Calculations on ThFe3Ni2 intermetallic (space group P6/mmm) with DFT-r2SCAN yield a mass per unit volume of 9.63 g/cc, an E_hull (compound itself excluded from the hull) of 90 meV/atom, a cohesion energy of 4.99 eV per atom and a density of states at the Fermi level of 0.83 per eV per atom.
Calculations on Cu2V4O11 (space group P-1) with DFT-r2SCAN yield an enthalpy of formation of -2.07 eV per atom.
Calculations on RbCoO2 (space group Cmcm) with DFT-r2SCAN yield a calculated VBM–CBM gap of 1.11 eV.
Calculations on barium lead bismuth oxide (Ba4PbBiO8) (space group P2/m) with DFT-r2SCAN yield a calculated VBM–CBM gap of 0.00 eV.
With DFT-HSE06, we obtain for SrCaMnAlO5 (space group Cm) a HSE06 band gap reduction on ferromagnetic spin alignment of 1.93 eV and a FM-state bandgap (HSE06) of 0.95 eV.
Calculations on barium thorium selenide (Ba3ThSe7) (space group Imm2) with DFT-r2SCAN yield a shear modulus of 20 GPa and an E-modulus of 52 GPa.
With r2SCAN+U, we obtain for strontium cobalt oxide (Sr4Co4O11) (space group R-3m) a maximum on-site magnetic moment of 2.89 μB, a magnetization of 0.28 T and an energy change from FM to the most stable non-FM ordering of -67 meV per magnetic atom.
Calculations on CaCrP (space group Pnma) with DFT-r2SCAN yield a V/N of 19.1 Å³/atom.
Calculations on diiron arsenide (space group P21/c) with DFT-r2SCAN yield an enthalpy of formation of 0.05 eV per atom.
With r2SCAN+rVV10, we obtain for SbBO3 (space group P212121) a mass per unit volume of 4.65 g/cc, an E_hull (compound itself excluded from the hull) of 62 meV/atom and a cohesion energy of 5.50 eV per atom.
With DFT-r2SCAN, we obtain for manganese aluminum telluride (MnAl2Te4) (space group I-4) a mass per unit volume of 4.56 g/cc, an E_hull (compound itself excluded from the hull) of -12 meV/atom and a cohesion energy of 3.37 eV per atom.
With DFT-r2SCAN, we obtain for ScMnNi4 intermetallic (space group Cmmm) a magnetization M of 0.80 μB/atom.
Calculations on potassium gallium tin sulfide (KGaSn2S6) (space group P1) with DFT-HSE06 yield a calculated smallest valence-to-conduction band separation at the same k-point of 3.09 eV.
In the lab, CaB2O4 (Pbcn) shows a density of 2.702 g/cm³ (I). With DFT-HSE06, we obtain for calcium metaborate(I) a calculated smallest valence-to-conduction band separation at the same k-point of 7.21 eV, a mass per unit volume of 2.67 g/cc and an E_hull (compound itself excluded from the hull) of 24 meV/atom.
Experiment gives Pb(OH)2 (orthorhombic) a formation enthalpy of -514.6 kJ/mol (298 K). Calculations on Pb(OH)2 (space group Pna21) with r2SCAN+rVV10 yield an enthalpy of formation of -1.12 eV per atom.
With DD-r2SCANH with spin-orbit coupling, we obtain for sodium strontium arsenide (NaSrAs) (space group P-62m) a calculated VBM–CBM gap of 2.03 eV.
Calculations on rubidium manganese tantalum sulfide (Rb2MnTaS4) (space group P4222) with r2SCAN+rVV10 (remark: the magnetic order is undecided) yield a maximum on-site magnetic moment of 3.73 μB, a magnetization of 0.21 T and an energy change from FM to the most stable non-FM ordering of 0.0 meV per magnetic atom.
With DFT-r2SCAN, we obtain for Mn4PdCu intermetallic (space group P4/mmm) a V/N of 14.1 Å³/atom.
Calculations on niobium iridium boride (Nb4IrB4) (space group C2/m) with DFT-PBE yield a V/N of 11.9 Å³/atom.
Calculations on MnOF (space group C2/m) with a test of r2SCAN+U's magnetic order (no splitting calculated) yield a mean AM spin splitting at the HSE06 level of 0.000 eV.
With DFT-r2SCAN, we obtain for CuGe2P3 (space group Cc) a magnetization M of 0.00 μB/atom.
Calculations on potassium iron iodide (KFeI4) (space group I222) with r2SCAN+rVV10 yield a calculated smallest valence-to-conduction band separation at the same k-point of 1.26 eV.
With DFT-r2SCAN, we obtain for calcium europium aluminum oxide (CaEuAlO4) (space group I4mm) a V/N of 11.5 Å³/atom.
With DFT-HSE06, we obtain for beta-Na2S2 (space group P63/mmc) a calculated VBM–CBM gap of 2.37 eV.
Calculations on LaCu2BS4 (space group I-42m) with DFT-r2SCAN yield a magnetization M of 0.00 μB/atom.
With DFT-r2SCAN, we obtain for Rb2WNF5 (space group I4mm) an enthalpy of formation of -2.58 eV per atom.
Calculations on TiFeCo2Al2 intermetallic (space group Imm2) with DFT-r2SCAN yield a V/N of 11.8 Å³/atom.
With DFT-HSE06, we obtain for BeGa2S4 (space group Pc) a calculated smallest valence-to-conduction band separation at the same k-point of 3.89 eV.
With DFT-HSE06, we obtain for La2Fe2O3Te2 (space group I4/mmm) a calculated smallest valence-to-conduction band separation at the same k-point of 2.47 eV.
Calculations on gadolinium nickel silicide (Gd3NiSi2) (space group Pnma) with DFT-r2SCAN yield an enthalpy of formation of -0.76 eV per atom.
Calculations on palladium tin fluoride (PdSnF6) (space group R-3) with DFT-r2SCAN yield a mass per unit volume of 4.99 g/cc, an E_hull (compound itself excluded from the hull) of -58 meV/atom and a cohesion energy of 3.81 eV per atom.
Calculations on double perovskite Gd2ZnTiO6 with DFT-PBE yield an enthalpy of formation of -2.94 eV per atom.